{"formula": "indium-doped silicon (Fd-3m) with a substitutional dopant concentration of 3.9×10²⁰ cm⁻³ (0.781 at.%)", "case": "periodic charge-neutral doping, pristine r2SCAN lattice constants, SOC not included", "xc": "TASK on r2SCAN geometries", "remark": "not checked against measurements", "Fermi level below the valence band edge [eV]": 0.175, "Fermi level below the conduction band edge [eV]": 1.077}